First-principles data

amorphous SiO2 with 4.1 OH per nm², reaction Mo(CO)6 → Mo(CO)5* + CO at a full inhibitor layer of (dimethylamino)trimethylsilane (bound by SiMe3(NMe2) + H* → SiC3H9* + C2H7N; 2.8 per nm²), 1.45 nm² cell, gas at 10 Pa
functional: transition-state theory on HSE06-D3(BJ)//r2SCAN+rVV10
remark: not checked against measurements; one patch of a glass that a learned potential made; the slab has a lower form; with estimated vibrations
Arrhenius activation energy referenced to the adsorbed state at 250 °C: 2.20 eV
common logarithm of the forward reaction rate coefficient (per second, from the adsorbed state) at 250 °C: -9.0
log10 of the reverse rate constant in s⁻¹ at 250 °C: 6.6
log10 of the fraction of impinging molecules that react at 250 °C: -20.6

amorphous Al2O3 with 7.2 OH per nm², reaction O-H* + MoO2Cl2 → O-MoO2Cl* + HCl at a full inhibitor layer of hexafluoroacetylacetone (enol) (bound by Hhfac + OH* → C5HO2F6* + H2O; 2.7 per nm²), less one molecule per cell,, 1.11 nm² cell, gas at 10 Pa
functional: transition-state theory on HSE06-D3(BJ)//r2SCAN+rVV10
remark: not checked against measurements; one patch of a glass that a learned potential made; the slab has a lower form; with estimated vibrations
Arrhenius activation energy referenced to the adsorbed state at 400 °C: 0.66 eV
common logarithm of the forward reaction rate coefficient (per second, from the adsorbed state) at 400 °C: 8.3
log10 of the reverse rate constant in s⁻¹ at 400 °C: 11.1
log10 of the fraction of impinging molecules that react at 400 °C: -7.0

a-Si₃N₄ slab terminated by NH₂ (4.3 nm⁻²) and NH (4.3 nm⁻²), reaction [C5H7O2]* + Ru(PhEt)(Et-chd) → [C5H7O2]Ru(PhEt)* + Et-chd (Ru(PhEt)(Et-chd) = (1-ethyl-1,4-cyclohexadiene)(ethylbenzene)ruthenium) at a full inhibitor layer of acetylacetone (enol) (bound by Hacac + NH2* → C5H7O2* + NH3; 3.4 per nm²), 10 Pa gas pressure, 1.16 nm² cell
functional: transition-state theory on HSE06-D3(BJ)//r2SCAN+rVV10
remark: not checked against measurements; crowded by its periodic images; from a constrained structure, not a true saddle; its edge-sharing tetrahedra may be unusually reactive; one patch of a glass that a learned potential made; the products lie above the transition state; the slab has a lower form; with estimated vibrations
Arrhenius activation energy referenced to the adsorbed state at 250 °C: 2.35 eV
common logarithm of the forward reaction rate coefficient (per second, from the adsorbed state) at 250 °C: -7.1

clean (110) facet of W, reaction Hf(NMe2)4 → C8H23HfN4* + H* (by C-H scission; Hf(NMe2)4 = tetrakis(dimethylamido)hafnium) at a full inhibitor layer of methanethiol (bound by MeSH → CH3S* + ½ H2; 8.1 per nm²), less one molecule per cell,, 10 Pa gas pressure, 1.48 nm² cell
functional: transition-state theory on r2SCAN+rVV10
remark: not checked against measurements; an unconfirmed saddle; the reference layer relaxed to a lower form; with estimated vibrations
Arrhenius activation energy referenced to the adsorbed state at 250 °C: 2.46 eV
log10 A (s⁻¹), reaction from the adsorbed state, 250 °C: 8.5
common logarithm of the forward reaction rate coefficient (per second, from the adsorbed state) at 250 °C: -15.1
log10 of the fraction of impinging molecules that react at 250 °C: -27.4